PBE run on antiperovskite Co3ZnC finished: volume = 10.4 Å^3/atom
r2SCAN+rVV10 run on BaBi2O6 (space group P-31m, trigonal) finished: volume = 17.2 Å^3/atom
r2SCAN run on K2SrBr3Cl (space group C2, monoclinic) finished: volume = 31.3 Å^3/atom
HSE06+D3 run on BeGaAsI (space group P-3m1, trigonal) finished: volume = 23.6 Å^3/atom